Simulation summary

Al2O3 (R-3c), corundum-type structure, in tension along [0001], other stresses relaxed | r²SCAN (remark: not checked against measurements; approximate; only a few wavevectors were tested) | critical true stress σc (elastic instability occurs first): 56.9 GPa | tensile engineering strain at first instability: 13.9 %
an isolated pair of neutral N and Zr atoms, lowest electronic state found, classical scattering by the repulsive part of the potential, by centre-of-mass energy | scalar-relativistic Hartree-Fock (remark: not checked against measurements) | MTCS at 100 eV: 2.53 Å² | MTCS at 300 eV: 1.54 Å² | MTCS at 1000 eV: 0.733 Å² | MTCS at 3000 eV: 0.322 Å²
pristine Ru(0001), Cl atom (in Cl3OW; bonded to W, and to 2 Ru of the surface) of reacted WOCl4 (split into Cl3OW (on Ru) and Cl (on Ru)), coverage 0.99 per nm² | r2SCAN ΔSCF on r2SCAN+rVV10 geometries (remark: its lab check passed, but had no case like this; other products may be lower) | Cl 2p3/2 core-level binding energy relative to EF (calibrated against one experimental peak): 198.68 eV
the gas-phase dissociative electron attachment e⁻ + YCl3(OMe2) → YCl3⁻ + Me2O | B2GP-PLYP-D3(BJ)//ωB97X-D3(BJ) (remark: not checked against measurements) | thermodynamic threshold energy at 0 K: 0.00 eV
gas-phase reaction SiCl2(NMe3) → SiCl2 + NMe3 | a collision-limit estimate on ωB97M-V//PBE0-D3(BJ) (remark: not checked against measurements) | log10 of the upper-bound first-order rate constant (s⁻¹) in the high-pressure limit at 200 °C: 6.1 | log10 of the upper-bound first-order rate constant (s⁻¹) in the high-pressure limit at 300 °C: 8.2 | log10 of the upper-bound first-order rate constant (s⁻¹) in the high-pressure limit at 400 °C: 9.7
amorphous multicomponent oxide with In, Ga and Zn cations in a mole ratio of 2:1:1, O atom (neighbours In at 2.07 Å (which has 6 O), In at 2.09 Å (6 O), In at 2.11 Å (6 O)), defect-free, quenched sample 3, 1 eV broadening, energy scale calibrated to ZnO's measured peak | LAK with a full core hole on r2SCAN geometries (remark: such values missed their lab check; a learned potential made the glass) | leading-edge position of the O K-edge XAS at σ_abs = 0.25 Mb: 531.28 eV | E_centroid (O K-edge XAS, 528–548 eV): 538.11 eV | O K-edge XAS peak position (1st of 2 peaks): 533.3 eV | O K-edge XAS peak position (peak 2 of 2): 538.5 eV
the gas-phase reaction Mg(iPrCp)2 → Mg(iPrCp) + iPrCp | PBE0-D3(BJ) | shortest Mg-C bond to the ligand that leaves, measured in the reactant before dissociation: 2.314 Å | longest magnesium-carbon distance to the departing ligand in the reactant: 2.337 Å | sum of Wiberg-Mayer bond orders to the leaving ligand: 0.31 | net Bader charge on the leaving group in the reactant: -0.85 e | De (frozen fragment geometries): 354 kJ/mol
gaseous Al(NEt2), name: (diethylamido)aluminium | B2GP-PLYP-D3(BJ)//ωB97X-D3(BJ) (remark: not checked against measurements) | ionization energy (adiabatic): 7.56 eV
otherwise H-covered 4H-SiC(000-1), reaction CH3* + H* → CH2* + H2(g) (elimination from an adsorbed fragment; the group's H leaves with the other site's H) at two neighbouring top atoms (C-CH3 and C-H), 0.98 nm² cell | RPBE//r2SCAN+rVV10 (remark: not checked against measurements) | energy barrier: 3.98 eV | backward activation energy from the adsorbed product complex: 0.23 eV
a-Si3N4 with 4.3 NH2/nm² and 4.3 NH/nm², reaction N-H* + RuCp2 → N-Ru(C5H5)* + CpH (RuCp2 = bis(cyclopentadienyl)ruthenium) at a full inhibitor layer of acetic acid (bound by AcOH + NH2* → C2H3O2* + NH3; 4.3 per nm²), less one molecule per cell,, 1.16 nm² cell, gas at 10 Pa | transition-state theory on HSE06-D3(BJ)//r2SCAN+rVV10 (remark: not checked against measurements; its edge-sharing tetrahedra may be unusually reactive; one patch of a glass that a learned potential made; the slab has a lower form; with estimated vibrations) | Arrhenius Ea of the reaction from the adsorbed state at 250 °C: 3.51 eV | log10 of the surface reaction rate constant relative to the adsorbed state, k in s⁻¹, T = 250 °C: -22.0 | log10 of the back-reaction rate constant in s⁻¹ at 250 °C: 7.1 | log10 of the reaction probability per surface collision at 250 °C: -31.2
wurtzite Al0.67Sc0.33N with 8.33% B on the cation sublattice, (0001) film at -2% biaxial strain, one quasi-random Al28Sc16B4N48 cell, single domain | r2SCAN+rVV10 (remark: this method missed its lab check) | effective thin-film piezoelectric coefficient d33,f (substrate-clamped, along the surface normal): 6.84 pm/V
gaseous IrO2 | ωB97M-V//PBE0-D3(BJ) | spin multiplicity of the ground state: 2
aqueous Si-O scission with H3PO4 as the etching species (Si(OH)3-OSiH3 cluster for SiO2), 3 further explicit waters, etchant at 1 mol/L, associative path | ωB97M-V/SMD//B3LYP-D4 (remark: this method missed its lab check; the change with temperature is unreliable) | largest free energy barrier at 80 °C measured from the reactants or any preceding minimum: 81.5 kJ/mol | common logarithm of the transition-state theory (TST) rate per bond per second in 1 molar etchant at 80 °C: 0.8 | largest free energy barrier at 160 °C measured from the reactants or any preceding minimum: 99.2 kJ/mol | common logarithm of the transition-state theory (TST) rate per bond per second in 1 molar etchant at 160 °C: 1.0
CH3C(CH)O on Co(0001) | r2SCAN+rVV10//rev-vdW-DF2 (remark: the same calculation in rev-vdW-DF2 missed its lab check) | formation energy w.r.t. CH4(g) + H2O(g) + H2(g): 2.64 eV
gas-phase formation of SiCl3OOH and HCl from SiCl4 and H2O2 by protonolysis | r2SCAN-D4//ωB97X-D3(BJ) | ΔH_rxn at 298 K: -8.7 kJ/mol
bare C54-TiSi2(001), Hf atom (bonded to 4 Cl, and to 2 Si and 2 Ti of the surface) of intact adsorbed HfCl4, coverage 0.64 per nm² | PBEsol ΔSCF on r2SCAN+rVV10 geometries (remark: not checked against measurements; the thin slab distorts; the surface is metastable, as it has a lower form; partly dissociated, with a bond stretched by over 18%; less sure for a transition metal in a compound) | ΔBE(Hf 4f7/2) vs. Hf bonded to 4 Cl in gas-phase HfCl4, after adding the work function Φ of the adsorbate-free surface: -4.94 eV
gaseous CoBr2⁺, quintet, cation of: cobalt dibromide | ωB97M-V//ωB97X-D3(BJ) (remark: the triplet is spin-contaminated, so the true gap may differ much; a ground state's spin is unsure) | E(triplet) − E(quintet): 0.09 eV
YF3 (bulk) (Pnma), etch reaction YF3(s) + 2 H(Me2amd)(g) → YF(Me2amd)2(g) + 2 HF(g) (Me2amd = N,N'-dimethylacetamidinate) | ωB97M-V//r2SCAN+rVV10 (remark: only r2SCAN+rVV10 has a lab check's verdict) | overall reaction energy per removed atom: 5.20 eV
aqueous Ge–Si oxidation reaction between H2O2 and the Ge(OH)2F–SiH3 molecular cluster model of SiGe, 3 further explicit waters, etchant at 1 mol/L, multistep oxidation | LC-ωPBE-D3(BJ)/SMD//B3LYP-D4 (remark: this method missed its lab check) | G(reactant complex) − G(separated reactants) at 25 °C: 22.5 kJ/mol | Gibbs free energy of the first intermediate (bond intact) relative to the separated reactants at 25 °C: 40.8 kJ/mol | G_rel of transition state 2 (H transfer and Ge–Si bond rupture, 25 °C, zero at the isolated reactants): 51.9 kJ/mol | ΔG(separated reactants → intermediate 2) at 25 °C (bond cleavage with no replacement): 7.3 kJ/mol | Gibbs energy of the third intermediate relative to the separated reactants (with the bond broken and nothing in its place, 25 °C): -6.2 kJ/mol | Gibbs energy of the fourth transition state relative to the separated reactants (Ge-O forms, O-O breaks and 3 H transfers, 25 °C): 100.4 kJ/mol
the reaction SiOC(CF3)(CHC(CF3)(O))* → hfac* + Si* on Rh(111), hfac: hexafluoroacetylacetonate | rev-vdW-DF2 (remark: this method missed its lab check) | energy barrier for the surface reaction from the adsorbed initial state: 0.68 eV
MgO (Fm-3m), Mg knock-on, bonded to 6 O, 184-atom cell at 0 K, kicked about 3° off [100], 3° from pointing at a bonded neighbour, on a line that passes 0.1 Å from the O atom 2.1 Å ahead, one trajectory after a recoil of 117 eV | PBEsol on r2SCAN geometries (remark: not checked against measurements) | stored defect energy after relaxation: 9.73 eV
HfO2 (T phase, P42/nmc symmetry), clamped to the polar phase's (011) plane at -1% biaxial strain, in its own lowest orientation | r2SCAN+rVV10 (remark: the tetragonal cell is distorted, and is tetragonal only on average) | Born effective charge Z* of Hf (average): 5.19 e | Born effective charge Z* of O (average): -2.59 e
elementary step N2H4* → NH2NH* + H* over Mo(110) in the presence of 1.7 adsorbed PhEt molecules per nm², 1.75 nm² cell, PhEt: ethylbenzene | harmonic transition-state theory on rev-vdW-DF2 (remark: this method missed its lab check on clean surfaces' barriers; the search may have missed a lower arrangement of the layer) | lg(k_fwd/s⁻¹) at 200 °C: 10.3 | lg(k_fwd/s⁻¹) at 300 °C: 10.8 | lg(k_fwd/s⁻¹) at 400 °C: 11.1 | log10 of the reverse reaction rate per site in s⁻¹ at unit coverages and 300 °C: -2.5
electron-attachment-induced fragmentation of vapor-phase AlHF2 into AlF2⁻ and neutral H | PBE0-D3(BJ)//ωB97X-D3(BJ) (remark: not checked against measurements) | thermodynamic threshold energy at 0 K: 1.54 eV
InGaZnO4 in a low-density amorphous state at 5.53 g/cm³, O atom (bonded to 1 In, 2 Ga and 1 Zn; 3.97 Å from the defect) at an O vacancy holding two H (charge 0; as two H on metals; the missing O was bonded to 2 In and 1 Zn; nearest metals In at 2.0 Å, Zn at 2.1 Å, In at 2.1 Å, Zn at 3.6 Å and Zn at 3.6 Å) | r²SCAN (remark: such values missed their lab check; a learned potential made the glass) | ¹⁷O quadrupole coupling constant (C_Q): 3.93 MHz | EFG asymmetry parameter η: 0.31
the gas-phase ion-pair formation e⁻ + SiClBr2I → SiClBrI⁺ + Br⁻ + e⁻ | ωB97M-V//ωB97X-D3(BJ) (remark: not checked against measurements) | thermodynamic threshold energy at 0 K: 7.98 eV
Si4O5N2 on a Si(001) substrate, Si dangling bond (backed by three Si, a model of the Pb1 centre) with N in place of the Si near the interface, 1.1 Å into the Si from interface 2 | HSE (remark: one site in one model; one charge is only metastable; this method missed its lab check) | (+1/0) charge transition level above the Si VBM: -1.41 eV
methyl-terminated amorphous SiO2 with residual OH (2.8 Si-CH3 and 1.4 OH per nm²), a model of SiOCH, reaction O-H* + Ru(PhEt)(Et-chd) → O-Ru(PhEt)(Et-chd·H)* (Ru(PhEt)(Et-chd) = (1-ethyl-1,4-cyclohexadiene)(ethylbenzene)ruthenium) at a full inhibitor layer of (dimethylamino)trimethylsilane (bound by SiMe3(NMe2) + H* → SiC3H9* + C2H7N; 0.7 per nm²), 1.45 nm² cell, gas at 10 Pa | transition-state theory on rev-vdW-DF2//r2SCAN+rVV10 (remark: not checked against measurements; a spectator ligand has slipped on or left its metal; crowded by its periodic images; one patch of a glass that a learned potential made; the product can fall back, so it assumes a further step that takes 1 s; the slab may have a lower form; with estimated vibrations) | base-10 logarithm of the per-site net rate in s⁻¹ at 150 °C, assuming no competing reactions: -20.5 | base-10 logarithm of the per-site net rate in s⁻¹ at 250 °C, assuming no competing reactions: -18.0 | base-10 logarithm of the per-site net rate in s⁻¹ at 350 °C, assuming no competing reactions: -17.6
HNMe2 adsorbed on a free monolayer of WSe2, coverage 0.66 per nm², intact | r2SCAN+rVV10 | net Bader charge of the adsorbate: 0.02 e | adsorbate-induced shift of the vacuum level: -0.33 eV
Ge–H bond cleavage in the germanium cluster model GeH(GeH3)(OH)-H by OH⁻ in aqueous solution, 3 further explicit waters, etchant at 1 mol/L, associative path | r2SCAN-D4/SMD//B3LYP-D4 (remark: this method missed its lab check; the change with temperature is unreliable; ωB97M-V's barriers for Ge and SiGe are far above those from measured etch rates) | common logarithm of the transition-state theory (TST) rate per bond per second in 1 molar etchant at 80 °C: -4.2
interstitial N segregated to the (114)[1-10] STGB of C11b-structured WSi2, one solute atom per 0.82 nm² | GGA-PBEsol (remark: not checked against measurements) | Rice-Wang change in work of separation per solute atom, solute at its most stable site on either fracture surface (negative if embrittling): -1.64 eV
CO2 adsorbed on the CO-precovered (4.3 nm⁻²), Al/Ni-terminated NiAl(110) surface, 0.94 nm² cell | rev-vdW-DF2 | net Bader charge of the adsorbate: -1.44 e | work-function difference between the surface with and without the adsorbate: 0.28 eV | highest harmonic wavenumber of the adsorbate: 1305 cm^-1